Simulation summary

Formula	Space group	Theory	Result
IrO<sub>6</sub>RhYb<sub>2</sub>	C2/m, #12	DFT (r2SCAN)	number of 5d electrons per iridium atom in filled states 7.0; Ir 5d-band center vs. E<sub>F</sub> (occupied states) -3.26 eV; number of 2p electrons per oxygen atom in filled states 4.9; O 2p-band center vs. E<sub>F</sub> (occupied states) -4.66 eV
Ba<sub>4</sub>Br<sub>2</sub>SnTe	P2/m, #10	hybrid DFT (HSE06)	calculated band gap E<sub>g</sub> 0.00 eV
K<sub>2</sub>Se<sub>4</sub>SnZn	I-42m, #121	r2SCAN+rVV10 shifted to the HSE06 gap	RI (long-wavelength limit) 2.38; high-frequency dielectric constant 5.64; refractive index at a wavelength of 589 nm 2.55; long-wavelength Δn 0.256; birefringence at 589 nm 0.315; reciprocal dispersive power 8.6
Ag2AuZn3	Fmmm	DFT (r2SCAN)	atomic volume 15.8 Å3/atom
CeCsF<sub>6</sub>Na	P-31c, #163	DFT (r2SCAN)	size of the Na NMR quadrupolar coupling C<sub>Q</sub> 0.503 MHz; position of the highest-frequency peak in the sodium NQR spectrum 0.252 MHz; Ce-site V<sub>zz</sub> 6.75 ×10²¹ V/m²; EFG asymmetry parameter η at the Ce site 0.00; F-site V<sub>zz</sub> 2.16 ×10²¹ V/m²; EFG asymmetry parameter η at the F site 0.03
BZr<sub>2</sub>	R3m, #160	DFT (r2SCAN)	average partial charge on zirconium by Bader partitioning 0.50 e; average partial charge on boron by Bader partitioning -0.95 e
SrErF5	C2/c	DFT (r2SCAN)	VB1–VB2 splitting 0.17 eV
Al(OH)2Br·2H2O	C2/c	r2SCAN+rVV10	electron effective mass 0.44 mₑ
F<sub>4</sub>Sn	P2<sub>1</sub>/c, #14	r2SCAN + spin-orbit coupling	valence-band spin splitting Δ<sub>v</sub> 0.00 meV; valence-band spin-splitting coefficient α 0.00 eV Å; conduction-band spin splitting 0.00 meV; CB spin-splitting coefficient α 0.00 eV Å
Na4In3GaO8	R-3m	DFT (r2SCAN)	size of the Ga NMR quadrupolar coupling C<sub>Q</sub> 7.27 MHz; position of the highest-frequency peak in the gallium NQR spectrum 3.64 MHz
Cs<sub>2</sub>F<sub>6</sub>MnNa	I4/mmm, #139	r2SCAN+U shifted to the HSE06 gap	optical absorption edge at 1 μm⁻¹ (direct transitions only) 3.64 eV; calculated onset–gap separation (E<sub>onset</sub> − E<sub>gap</sub>) 0.08 eV; optical absorption edge at 10 μm⁻¹ (direct transitions only) 6.78 eV; direct optical absorption coefficient α at λ = 589 nm 0.00 per μm; limiting efficiency of a 0.5-micrometre-thick solar cell based on the direct absorption spectrum 0.5 %
Fr3NpF7	Cm	r2SCAN+U	number of 6d electrons per neptunium atom in filled states 1.2; occupied Np 6d band center relative to the valence band maximum -4.04 eV; number of 5f electrons per neptunium atom in filled states 3.6; occupied Np 5f band center relative to the valence band maximum -0.70 eV; number of 2p electrons per fluorine atom in filled states 5.6; occupied F 2p band center relative to the valence band maximum -3.17 eV
BiSb<sub>2</sub>Sn<sub>4</sub>	R-3m, #166	r2SCAN+rVV10	rigidity modulus 28.3 GPa; Young's modulus of elasticity 71.1 GPa; lateral contraction ratio ν 0.25; volumetric mass density 7.43 g/cm³; modulus of hydrostatic compression 48.1 GPa; A<sub>U</sub> 1.1
Mn<sub>3</sub>PdPt<sub>4</sub>	Cmmm, #65	DFT (r2SCAN)	m(Pd) 0.13 Bohr magnetons
FrGeCl3	R3m	r2SCAN+rVV10 shifted to the HSE06 gap	calculated onset–gap separation (E<sub>onset</sub> − E<sub>gap</sub>) 0.02 eV; optical absorption edge at 10 μm⁻¹ (direct transitions only) 3.30 eV; direct optical absorption coefficient α at λ = 589 nm 0.00 per μm; limiting efficiency of a 0.5-micrometre-thick solar cell based on the direct absorption spectrum 9.7 %
F<sub>7</sub>PuTi	P2<sub>1</sub>, #4	r2SCAN+U	number of 2p electrons per fluorine atom in filled states 5.5; occupied F 2p band center relative to the valence band maximum -5.54 eV